First-principles data

MoTa3O8 in Cm was studied in HSE06 hybrid DFT, where its maximum atom-resolved spin moment equals 1.258 Bohr magnetons. Within r²SCAN+D3(BJ), a N dopant on an O site (N_O) in double perovskite Ba2ZnMoO6 (1 in 24) is found to have a maximum atom-resolved spin moment of 0.283 Bohr magnetons.